DFT results

Formula  Symmetry  Case  Theory  Atomic volume [Å^3/atom]
C8H6I4  P-1  at 3 GPa  PET-OMAD-S+D3(BJ) (machine-learned potential)  13.3